Simulation summary

[r2SCAN] hexagonal Sc2In(11-20) surface (P6_3/mmc, #194), Sc2In termination above Sc2In: work function = 3.8 eV
[r2SCAN] Ti3IrPtIn3 (P-6), (11-20) surface, ending in half a plane of In over In: work function = 4.1 eV
[r2SCAN] cubic ScPdPtGa(1 0 0) surface (F-43m, #216), half a plane of PdPt termination above ScGa: work function = 4.3 eV
[r2SCAN] hexagonal YPd2Al(10-10) surface (P6_3/mmc, #194), half a plane of Al termination above YPd2: work function = 3.8 eV
[r2SCAN+rVV10] BaAuSb (P63/mmc), (10-12) surface, ending in AuSb over 2 Ba: work function = 3.4 eV
[r2SCAN] antiperovskite Dy3InN(1 1 0) surface, DyInN termination above 2 Dy: work function = 3.2 eV
[r2SCAN] cubic ReAl12(1 1 0) surface (Im-3, #204), half a plane of Al termination above 2 Al and 2 Al: work function = 4.1 eV
[r2SCAN+rVV10] TaNiS5 (Cmcm), (041) surface, ending in S over S, NiS (out of NiS2), TaS, S and S: work function = 6.2 eV
[r2SCAN] monoclinic La2Ni5B4(0 0 1) surface (C2/m, #12), Ni termination above La: work function = 3.0 eV
[r2SCAN] EuCo2As2 (I4/mmm), (001) surface, ending in half a plane of Eu over As: work function = 2.1 eV
[r2SCAN] hexagonal Ca2PdAl3(0001) surface (P6_3/mmc, #194), Ca termination above 3 Al: work function = 1.6 eV
[r2SCAN] Mn2CoIn (Imm2), (001) surface, ending in Mn over Co: work function = 4.1 eV
[r2SCAN+rVV10] rhombohedral BiSb2Te4(01-12) surface (R-3m, #166), Te termination above Te and Sb: work function = 4.3 eV
[r2SCAN] hexagonal YMgCu2(10-11) surface (P6_3/mmc, #194), Mg termination above Y: work function = 3.1 eV
[r2SCAN] L11 PtCu(0001) surface (R-3m, #166), Cu termination above Pt: work function = 4.9 eV
[r2SCAN] monoclinic Ba2Zr6O13(0 0 1) surface (C2/m, #12), Zr termination above O and O: work function = 3.2 eV